Ba5V5O14 (No. 164), Br_{O} center (2-fold site), 1 in 14
functional: TM
remark: doubtful: it includes the strain energy of another functional's geometry
substitutional energy: 3.16 eV

LiNbO2 (No. 160), Ta_{Nb} center, 1 in 13
functional: DFT-r2SCAN
substitutional energy: 0.05 eV

Rb2Pt3S4 (No. 69), Bi_{S} center, 1 in 16
functional: r²SCAN+rVV10
substitutional energy: 2.14 eV

HfZrTa2Se8 (Cm), Nb substituting for Ta (site 2 of 2), 1 in 4
functional: rVV10
substitutional energy: -0.14 eV

Sc7NiCl12 (No. 148), Zr_{Sc} center (next to 6 Cl), 1 in 14
functional: SOGGA11
remark: doubtful: it includes the strain energy of another functional's geometry
substitutional energy: 1.70 eV

Rh2CuSi (No. 225), Mn_{Cu} center, 1 in 8
functional: DFT-HSE06
substitutional energy: -0.88 eV

Sc4RuPd3 (No. 123), Fe_{Ru} center, 1 in 4
functional: DFT-PBEsol
substitutional energy: 1.04 eV

BaCu2GeSe4 (No. 152), Pb_{Cu} center, 1 in 6
functional: DFT-r2SCAN
substitutional energy: 0.79 eV

Cu2HgSnTe4 (No. 121), Se_{Te} center, 1 in 16
functional: DFT-HSE06
substitutional energy: -0.13 eV

V7Pd (No. 139), Pt_{Pd} center, 1 in 4
functional: DFT-r2SCAN
substitutional energy: -1.41 eV

TaTe2, Bi_{Ta} center in a sheet, 1 in 12
functional: DFT-HSE06
substitutional energy: 1.40 eV

V2WB6 (No. 191), Ti_{V} center, 1 in 6
functional: SCAN
remark: doubtful: it includes the strain energy of another functional's geometry
substitutional energy: -1.20 eV

BaAu12 (C2/m), Cd substituting for Au (site 2 of 3), 1 in 24
functional: DFT-HSE06
substitutional energy: -0.54 eV

geikielite (MgTiO3) (R-3), Y substituting for Ti, 1 in 8
functional: DFT-r2SCAN
substitutional energy: 2.96 eV

CoPd3Si4 (No. 6), Au_{Co} center, 1 in 4
functional: DFT-PBEsol
substitutional energy: 1.50 eV

LaPdP (No. 194), Zn_{Pd} center, 1 in 8
functional: r²SCAN+SOC
substitutional energy: 1.52 eV